First-principles data

PBE0-D3(BJ)//ωB97X-D3(BJ) predicts that the gas-phase dissociative ionization e⁻ + TaF5(OMe2) → TaF4(OMe2)⁺ + F + 2 e⁻ (remark: not checked against measurements) has a thermodynamic threshold energy at 0 K of 12.38 eV. PBE0-D3(BJ) on r²SCAN+rVV10 geometries gives one Ne atom in organosilicate glass (SiCOH) with 25% of its bridges as Si-CH2-Si (Si32C16O48H32 model) (bottleneck in one cell, ring of 9 Si + 3 C + 6 O, center 1 Å from the closest atom of the pristine glass, closest contact d(Ne–H) = 2.08 Å) (remark: not checked against measurements; the glass is a bond-switching model) an activation energy of permeability (peak of the lowest-barrier path across the glass, gas-phase reference) of 0.56 eV and a migration energy E_m (deepest site to the peak of the lowest-barrier path across the glass) of 0.64 eV. DFT-r2SCAN gives the (114)[1-10] symmetric tilt grain boundary in θ-CuAl2 (remark: not checked against measurements) a work of separation of 2.29 J m-2. RPBE//rev-vdW-DF2 gives the reaction SiHCl3* → SiHCl2* + Cl* on Si-terminated MnP-type RhSi(011) (axes b < a < c) (remark: the path may rise further; only an estimate, as no saddle converged; the reactant is unbound in this method, so this means little) a reaction barrier measured from the adsorbed reactant of 0.28 eV. transition-state theory on optB88-vdW//r²SCAN+rVV10 gives the reaction [C5H4N]* + Ru(chd)(CO)3 → [C5H4N]Ru(chd)(CO)2* + CO (Ru(chd)(CO)3 = tricarbonyl(1,3-cyclohexadiene)ruthenium) at a full inhibitor layer of pyridine (bound by pyridine → C5H4N* + ½ H2; 4.5 per nm²) on bare TiN(100) (1.78 nm² cell, gas at 10 Pa) (remark: not checked against measurements; from a constrained structure, not a true saddle; its electronic state is in doubt; with estimated vibrations) a log10 k_fwd (k_fwd in s⁻¹, adsorbed reactant) at 250 °C of -50.4. PBEsol ΔSCF on r²SCAN geometries gives Si on As's site next to interstitial H in zinc-blende GaAs (F-43m) (charge 0, atom: As with 4 Ga at 2.41 to 2.47 Å, 3.2 Å from the defect) (remark: such values missed their lab check; one k-point can split like atoms by about 0.3 eV) an E_B(As 3d) − E_B(As 3d, perfect crystal) of 0.12 eV. r²SCAN+rVV10 predicts that a gain peak (mostly the antisymmetric stretch of H bonded to Ge and Si) in the infrared difference spectrum (after less before, reacting groups only, field normal to the surface, 20 cm-1 line width) of the step SiH3* → SiH* + H2(g) (at two bonded surface atoms (Ge-SiH3 and Ge-H)) on otherwise hydrogen-covered germanium (110) face (1.4 nm² per periodic cell) (remark: the product may have lower forms) has a harmonic vibrational frequency of 1266 cm^-1. rev-vdW-DF2 predicts that an ordered monolayer of the thiol C18H38S (R-SH → RS* + H*, R = octadecyl, H* on a surface anion) on bare GaN(10-10) (2.43 molecules per nm², 2 per cell) (remark: this kind of calculation missed its lab check) has a height of the monolayer's topmost atom above that of the uncoated surface, excluding hydrogen atoms of 11.9 Å. DFT-r2SCAN predicts that an O atom (bonded to 2 Ga and 1 Zn; 2.76 Å from the defect) (the lower in shift of 2 such) at an O vacancy (charge 0; the missing O was bonded to 2 Ga and 2 Zn; nearest metals Ga at 1.4 Å, Ga at 1.6 Å, Zn at 2.1 Å, Zn at 2.6 Å and Ga at 3.4 Å) in amorphous Ga-Zn oxide (Ga:Zn = 2:1) (remark: not checked against measurements; a learned potential made the glass; with the core hole its sign may differ) has an initial-state O 1s core-level binding energy shift relative to the O average in the defect-free film of -0.58 eV and an initial-state O 1s core-level shift (CLS) from the same atom's binding energy in the pristine structure of -0.01 eV. DFT-HSE06 predicts that C_O in wurtzite zinc oxide (P6_3mc) (charge 0, spin 1, about C1 symmetry, nucleus: Zn with 3 O at 1.96 to 1.98 Å and 1 C at 2.05 Å, 2.05 Å from the atom with the most spin) has a zinc-67 nuclear quadrupole coupling constant (NQCC) of -9.30 MHz, a η of 0.38, an atomic spin population (Voronoi partitioning) of 0.095 electrons, a l = 0 projected spin population in the atom's PAW sphere of 0.013 electrons, a spin-up minus spin-down p occupation in the atom's PAW sphere of 0.035 electrons and an integrated d spin density inside the atomic PAW sphere of 0.037 electrons. PBEsol (partly with r²SCAN force constants) + T-matrix predicts that a manganese atom occupying a carbon lattice site in 3C-carborundum (q = +2, 3 unpaired spins, Mn relaxed into an interstitial-vacancy-like geometry) (remark: not checked against measurements; the defect's scattering is probably a little low; a weak resonance can come from the cell's size; leaves out scattering by the defect's spin or reorientation; from a small supercell, whose images affect the defect strongly) has a resonance frequency for phonon scattering of 3.6 THz. HSE06 on r²SCAN geometries predicts that a Ga atom (bonded to 4 O; 3.55 Å from the defect) at an O vacancy (charge +2; the missing O was bonded to 1 In and 2 Ga; nearest metals Ga at 1.7 Å, Ga at 2.1 Å, In at 2.8 Å, Zn at 3.0 Å and Ga at 3.4 Å) in amorphous mixed oxide of indium, gallium and zinc in the atomic proportions 1:4:1 (remark: such values missed their lab check; a learned potential made the glass) has a ⁷¹Ga C_Q of 35.5 MHz. PBE0-D3(BJ) gives the gas-phase reaction AlH2(CH3) → Al(CH3) + H2 (remark: the same calculation in ωB97M-V missed its lab check on main-group barriers) a ΔH‡ at 298 K for one step of 267.1 kJ mol⁻¹ and an activation entropy at 298 K and 1 bar (one step) of -9 J/(mol K). scalar-relativistic ωB97M-V predicts that an isolated pair of neutral Ge and Y atoms (lowest electronic state found, relative to the separate atoms) (remark: not checked against measurements) has a two-body interaction energy at 0.7 Å separation of 607.1 eV, a two-body interaction energy at 0.8 Å separation of 363.1 eV, a two-body interaction energy at 0.9 Å separation of 229.5 eV, a two-body interaction energy at 1 Å separation of 149.9 eV, a two-body interaction energy at 1.1 Å separation of 99.19 eV and a two-body interaction energy at 1.2 Å separation of 65.84 eV. optB88-vdW//rev-vdW-DF2 gives surface-bound SiCl2F2 on silicon-terminated Mo5Si3(110) (remark: the same calculation in rev-vdW-DF2 missed its lab check) a ΔE_ads (negative for stable adsorption) of -0.44 eV and a formation energy relative to HF(g), SiH4(g), HCl(g) and H2(g) of -4.73 eV. ωB97M-V//ωB97X-D3(BJ) gives the gas-phase dissociation Co(allyl)(CO)3⁻ (rearranged) → Co(CO)3 + allyl⁻ (remark: not checked against measurements; the double hybrid and the other functionals disagree) an E_diss at 0 K of 2.27 eV.